According to PET-MAD-S 1.6+D3(BJ) (machine-learned potential), ZnCdSiF8 [Cm] has a bulk elastic modulus of 90 GPa.
According to r2SCAN+D3(BJ)-ATM, orthorhombic Cd1 Cl3 F1 Rb2(010) [Immm] (12.9 Å thick layer) has a computed minimum direct band gap of 4.135 eV.
At the r2SCAN level, a neutral vacant F site (site 1 of 3) in triclinic F6 Rb3 Rh1 [P1̄] (supercell of 30 atoms) shows a net spin magnetization integrated over the cell of 1 μB and a maximum local spin moment of 0.643 μB.
According to MEAM (force field), trigonal Fe1 Mn1(101̄0) [P3̄m1] (4.2 Å thick layer) has a surface energy γ of 1.75 J m-2.
According to MACE-MPA-0+D3(BJ) (machine-learned potential), a two-dimensional (2D) nanosheet of 3R-InSe (2L) has a cleavage energy Ecl of 0.29 J m-2.
At the HSE06 level, monoclinic La1 Te4 Tl5(010) [C2/m] (4.6 Å thick layer) shows a computed minimum direct band gap of 1.993 eV.
At the r2SCAN level, a (001) slab of Ta1 V5 W6 (~13 Å slab cut parallel to the {110} planes of the cubic parent structure) shows an electron work function of 4.88 eV.
According to SevenNet-0 (machine-learned potential), rhombohedral Al3 Co4 Mn1 [R3̄m] has a volume of 11.5 Å³ per atom.
At the r2SCAN level, Na substituting for As in Cu3AsS4 [P-43m] (1 in 4) shows a unit cell dimension a of 5.289 Å, an average distance from the dopant site to its 4 nearest neighbors of 2.630 Å and a ΔV_atom/V_atom of 1.909 %.
According to r2SCAN+rVV10, a neutral vacant Pt site (next to 6 Se) in rhombohedral Pt3 Se4 [R3̄m] (supercell of 28 atoms) has a density of states N(E) averaged over approximately EF ± 0.4 eV of 0.422 states/eV per atom.
At the BEEF-vdW level, monoclinic Hf2 N2 O1 [P2₁/m] shows a computed minimum direct band gap of 1.966 eV.
At the PET-OMat-S (machine-learned potential) level, tetragonal As2 Ca1 Fe1 Ni1 [I4̄m2] (remark: not the ground state) shows a bulk elastic modulus of 71 GPa.
According to HSE06, tetragonal La1 N1 Ni1 Si1 [P4/nmm] has a density of states N(E) averaged over approximately EF ± 0.2 eV of 0.358 states/eV per atom.
At the revTPSS level, monoclinic Bi3 In4 La1 O12 [Pm] shows a me* of 0.96 m_e.
According to PBEsol, a (100) film of ZnIn8 (about 10 Å thick ({110} on the underlying cubic axes), with Hg for the outermost In) has an electron work function of 4.08 eV.
According to BEEF-vdW, a (0001) slab of Bi2 N1 Ti6 (ca. 14 Å thick, in the ordered crystal's own setting, outermost Bi sites occupied by Sb) has a net magnetization of 0.17 μB/atom.